Calculated properties

* RbZnAlAs$_{2}$ (space group Cmme, no. 67): hybrid DFT (HSE06) theoretical E$_{g}$ (direct) 1.59 eV, theoretical band-gap energy (incl. SOC) 1.56 eV
* BaZrTe3 (space group Pnma): r2SCAN+rVV10 average electron effective mass 0.57 m_e